First-principles data

Q: What does PBE0-D3(BJ) on r2SCAN+rVV10 geometries give for the reaction Ca-O + HF → Ca-F + H-O of one molecule with one Ca-O bond in amorphous CaMgSi2O6 (at one 2.26 Å bond picked as typical, with the attacked Ca bonded to 6 O, and the leaving O to 1 Si and 3 Ca at angles of 90°, 117° and 127° to the bond) (remark: the same calculation in r2SCAN+rVV10 missed its lab check on reaction energies; a learned potential made the glass; other bonds change too; the search is unsure in glasses with a metal; the molecule falls apart with no barrier; the attacked bond doesn't fully break; includes a lasting rearrangement of the glass)?
A: The reaction energy (from the free gas and the empty glass, negative if favourable) is 0.16 eV.

Q: What does optB88-vdW//rev-vdW-DF2 give for the splitting of surface-bound Ta(CH₃OH)(CH₃O)₄(NH) into surface-bound Ta(CH₃O)₄(NH) and CH₃OH on the nitrogen-terminated (101̄1) face of the epsilon phase of TaN (remark: this method puts whole depositions too far uphill)?
A: The reaction energy (each species adsorbed separately) is -1.33 eV.

Task: estimate the r2SCAN+rVV10//rev-vdW-DF2 result for the elementary step CH₃CH* → CH₂CH* + H* at the Hf/N-terminated (100) surface of HfN (remark: not checked against measurements).
Answer: reaction energy (each species adsorbed separately) -0.28 eV

Q: What does r2SCAN+rVV10//rev-vdW-DF2 give for AlClF(ads) → AlCl(ads) + F(ads) on Al-terminated D023-ZrAl₃(110) (remark: this method puts whole depositions too far uphill)?
A: The reaction energy (each species adsorbed separately) is 0.24 eV.

Task: estimate the RPBE//r2SCAN+rVV10 result for the etch step HCl(g) → Cl (on 1 Al) + H (on 1 O), with the surface's O-Al and O-Al parted (HCl splitting its H-Cl bond, starting over Al and O) on amorphous Al2O3 with 7.2 F per nm² (1.11 nm² cell) (remark: not checked against measurements; a surface atom is also pulled from its site; one patch of a glass that a learned potential made; the surface is metastable, as it has a lower form).
Answer: reaction energy (from the separated reactants to the product) -0.97 eV

Q: What does r2SCAN+rVV10//rev-vdW-DF2 give for adsorbed H₂ reacting with adsorbed I to give adsorbed HI and adsorbed H on Si-terminated HfSi(210) (axes b < c < a) (remark: not checked against measurements)?
A: The reaction energy (each species adsorbed separately) is 1.29 eV.

Task: estimate the RPBE//rev-vdW-DF2 result for the bond scission of adsorbed CH₂CHN(CH₂)CH₂ that gives CH₂CHNCH₂* and CH₂* on the Al-terminated (101̄1) surface of Ni₂Al₃ (remark: not checked against measurements).
Answer: reaction energy (each species adsorbed separately) -1.06 eV

Task: estimate the RPBE//r2SCAN+rVV10 result for the etch step SF4(g) → 2 F (each on 1 In) + SF2 (on 1 P) (SF4 breaking its S-F bond) on (110)-oriented InP with a clean surface (surface unit cell of 1.47 nm²) (remark: not checked against measurements).
Answer: reaction energy (from the separated reactants to the product) -0.81 eV

Q: What does optB88-vdW//rev-vdW-DF2 give for SiHCl₃* → SiHCl₂* + Cl*, Ni/Si-terminated NiSi(111), 1.9 acac nm⁻² precoverage (1.54 nm² cell, acac: acetylacetonate) (remark: not checked against measurements)?
A: The reaction energy (each species adsorbed separately) is -1.15 eV.

Q: What does rev-vdW-DF2 give for the elementary step *CH₃CCH → *CH₂CCH + *H on the Si/Ti-terminated (131) facet of TiSi₂ (C54 structure, a < b < c) (remark: not checked against measurements)?
A: The reaction energy (each species adsorbed separately) is 0.16 eV.

Task: estimate the r2SCAN+rVV10//rev-vdW-DF2 result for CH₂CCH(ads) → CH₂CC(ads) + H(ads) on Al/Cu-terminated θ-CuAl₂(101) (remark: not checked against measurements).
Answer: reaction energy (each species adsorbed separately) 0.49 eV

Task: estimate the rev-vdW-DF2 result for SiCl₂N(C(CH₃)(NCH₃))(CH₃)* → Me-amd* + SiCl₂* on the Co/Si-terminated CoSi₂(110) surface (Me-amd: N,N'-dimethylacetamidinate) (remark: not checked against measurements).
Answer: reaction energy (each species adsorbed separately) 0.00 eV

Q: What does rev-vdW-DF2 give for the surface reaction Al(C₂H₅)₂(acac)(ads) → Al(C₂H₅)₂(ads) + acac(ads) on Al/Ru-terminated RuAl(110) (acac: acetylacetonate) (remark: this method puts whole depositions too far uphill)?
A: The reaction energy (each species adsorbed separately) is 0.59 eV.

Task: estimate the optB88-vdW//rev-vdW-DF2 result for the reaction HI* → H* + I* on Ru(0001) precovered with 1.9 (EtCp) per nm² (1.59 nm² surface supercell) (remark: not checked against measurements).
Answer: reaction energy (each species adsorbed separately) -2.31 eV

Q: What does r2SCAN+rVV10//rev-vdW-DF2 give for HCHO(ad) → HCO(ad) + H(ad) on EtCp/Mo(110) (EtCp precoverage 2.3 × 10¹⁴ cm⁻²) (1.75 nm² surface supercell) (remark: not checked against measurements)?
A: The reaction energy (each species adsorbed separately) is -0.36 eV.

Task: estimate the rev-vdW-DF2 result for the bond scission of adsorbed CH₃OH that gives CH₃* and OH* on the Al-terminated (100) surface of NiAl (remark: not checked against measurements).
Answer: reaction energy (each species adsorbed separately) -2.28 eV

Task: estimate the ωB97M-V//r2SCAN+rVV10 result for the ligand transfer F* + BCl3 → Cl* + BFCl2, which hands Cl to a top Zr atom (originally bonded to 5 F and 3 O; already with 1 Cl in place of as many F) on fluorinated monoclinic ZrO2(-111), with 18.0 F per nm² (1.33 nm² cell) (remark: not checked against measurements; a surface atom is also pulled from its site; the product has a lower form; the starting surface has a lower form; the surface is metastable, as it has a lower form).
Answer: reaction energy (from the separated reactants to the separated products) 0.46 eV and desorption energy of the gaseous product 0.54 eV

Q: What does r2SCAN+rVV10 give for the etch step *ZnF + HCl(g) → *ZnF-Cl + H (on 1 F), where Cl is shared with Zn (HCl splitting its H-Cl bond) on fluorinated wurtzite ZnO(0001) at a bridging F density of 5.6 per square nanometre (before the step the site Zn has bonds of 1.93, 1.93 and 1.94 (to O) and 2.07 Å (to F), 1.08 nm² slab cell) (remark: not checked against measurements; the polar slab has an unscreened field)?
A: The reaction energy (from the separated reactants to the product) is -1.20 eV.

Task: estimate the r2SCAN+rVV10//rev-vdW-DF2 result for H transfer from adsorbed CH₂CHCCH to the Mo/Si-terminated tetragonal MoSi₂(110) surface to give CHCHCCH* and H* (remark: not checked against measurements).
Answer: reaction energy (each species adsorbed separately) 0.18 eV

Q: What does rev-vdW-DF2//r2SCAN+rVV10 give for the etch step (*Ge)GeF3 + HF(g) + H2O(g) → *GeH + GeF4(g) + H2O(g) (HF breaking the last Ge-Ge back bond, with H2O as the proton's relay; once the site has reacted with 2 HF) on Ge(111):H (1 H per top Ge) (1.25 nm² supercell) (remark: not checked against measurements; may include the relief of strain in an etched pit; other bonds change too; the product probably lies well above its usual form)?
A: The reaction energy (from the separated reactants to the separated products) is 1.23 eV.

Task: estimate the r2SCAN+rVV10 result for the reaction TiCl3* → TiCl2* + Cl* (further dissociation; following TiCl4 → TiCl3* + Cl*; the grafted Ti is bonded to four W of the surface) on bare W(110) (1.13 nm² cell) (remark: not checked against measurements; the starting surface has a lower form).
Answer: reaction energy -0.12 eV and reaction energy (to the product, at the best site found) -0.55 eV

Q: What does r2SCAN+rVV10 give for the reaction B-O + H2 → B-H + H-O of one molecule with one B-O bond in B-doped silica glass with B/Si = 4/15 (simulated as Si₃₀B₈O₇₂) (one typical site, d(B–O) = 1.37 Å, ∠B–O–Si = 118°, attacked B coordination 3 O, leaving O coordination 1 B + 1 Si) (remark: this method missed its lab check on reaction energies; the glass is a bond-switching model; the attacked bond doesn't fully break)?
A: The reaction energy (from the free gas and the empty glass, negative if favourable) is 0.98 eV.

Q: What does rev-vdW-DF2 give for the reaction SiH3CH3* → CH3* + SiH3* on Ru/Si-terminated CsCl-type RuSi(110) precovered with 3.1 PF3 per nm² (0.97 nm² surface supercell) (remark: not checked against measurements; it may split as it lands)?
A: The reaction energy (each species adsorbed separately) is 0.55 eV.

Task: estimate the optB88-vdW//rev-vdW-DF2 result for the dissociation of adsorbed Rh(CH₂CHCH₂)₃ into adsorbed Rh(CH₂CHCH₂)₂(CH₂CHCH) and H on Rh(111) (remark: this method puts whole depositions too far uphill).
Answer: reaction energy (each species adsorbed separately) -1.76 eV

Task: estimate the rev-vdW-DF2//r2SCAN+rVV10 result for the reaction Sn-O-H* + ZrCl4 → Sn-O-ZrCl3* + HCl (next cycle's ligand exchange; following O-H* + SnCl4 → O-SnCl3* + HCl and then O-SnCl3* + H2O → O-SnCl2(OH)* + HCl and then O-SnCl2(OH)* + H2O → O-SnCl(OH)2* + HCl and then O-SnCl(OH)2* + H2O → O-Sn(OH)3* + HCl; the grafted Sn is bonded to one O and one OH of the surface) on (101) surface of α-cristobalite SiO₂ with 4.9 Q³ silanols per nm² (1.63 nm² surface cell) (remark: not checked against measurements; the starting surface has a lower form).
Answer: reaction energy (from the separated reactants to the separated products) -0.26 eV, reaction energy (from the separated reactants to the separated products, at the best site found) -0.49 eV, reaction energy (from the separated reactants to the adsorbed products, before desorption) -0.63 eV and desorption energy of the gaseous product 0.37 eV

Q: What does HSE06-D3(BJ)//r2SCAN+rVV10 give for the etch step CCl4(g) → CCl3 (on 2 Ti) + Cl (on 1 Ti), where the CCl3 is held only through its Cl, with no bond from its C to the surface (CCl4 breaking its C-Cl bond) on bare tetragonal SrTiO3(001), TiO2-ended (1.21 nm² cell) (remark: not checked against measurements; its electronic state is in doubt)?
A: The reaction energy (from the separated reactants to the product) is 0.83 eV.

Task: estimate the RPBE//rev-vdW-DF2 result for SiCl₃I(ads) → SiCl₂I(ads) + Cl(ads) on Si-terminated Mo₅Si₃(110) (remark: not checked against measurements).
Answer: reaction energy (each species adsorbed separately) -0.70 eV

Task: estimate the RPBE//rev-vdW-DF2 result for the reaction Cu(Cp)* → Cu* + (Cp)* on Al/Cu-terminated η2-CuAl(001) (axes b < c < a) (remark: this method puts whole depositions too far uphill).
Answer: reaction energy (each species adsorbed separately) 0.24 eV

Task: estimate the RPBE//r2SCAN+rVV10 result for the ligand transfer F* + CH3COOH → CH3COO* + HF, which hands CH3COO to a top Hf atom (originally bonded to 5 F and 3 O) on m-HfO₂(1̄11) fluorinated to 18.3 F per nm² (surface unit cell of 1.31 nm²) (remark: not checked against measurements; other bonds change too; the starting site has a lower form; the surface is metastable, as it has a lower form).
Answer: reaction energy (from the separated reactants to the adsorbed products, before desorption) 0.98 eV

Q: What does ωB97M-V//r2SCAN+rVV10 give for the ligand transfer F* + SiCl2(CH3)2 → Cl* + SiFCl(CH3)2, which hands Cl to a top Al atom (originally bonded to 5 F) on α-AlF₃(011̄2) (CN = 5 site) (surface unit cell of 1.92 nm²) (remark: not checked against measurements; the ligand ends on another atom)?
A: The reaction energy (from the most strongly bound state found to the separated products) is 1.57 eV.

Task: estimate the rev-vdW-DF2 on r2SCAN+rVV10 geometries result for the reaction Sn-O + H2O → Sn-OH + H-O of one molecule with one Sn-O bond in vitreous ZnSnO₃ (2-bond average, typical sites) (remark: the same calculation in r2SCAN+rVV10 missed its lab check on reaction energies; a learned potential made the glass; the search is unsure in glasses with a metal; many such bonds gave no path; at some sites the attacked bond doesn't fully break).
Answer: reaction energy (from the free gas and the empty glass, negative if favourable) 1.09 eV

Q: What does rev-vdW-DF2//r2SCAN+rVV10 give for the etch step (*Si)SiCl3 + *Ge-Cl → *Si-*Ge + SiCl4(g), where the two that stay were already bonded before the step (SiCl4 leaving, with a neighbour's Cl; once the site has reacted with 2 Cl2) on chlorine-passivated Si₀.₅Ge₀.₅(100)-2×1 surface with a single Cl bonded to every dimer atom (before its 2.46 Å bond breaks, the reacting Si has bonded neighbors Cl at 2.05, 2.05, 2.06 Å and Si at 2.46 Å, simulation cell area 1.22 nm²) (remark: not checked against measurements; includes the strain of a crowded layer; may include the relief of strain in an etched pit; one random arrangement of the alloy)?
A: The reaction energy (to the adsorbed products, before desorption) is -0.63 eV.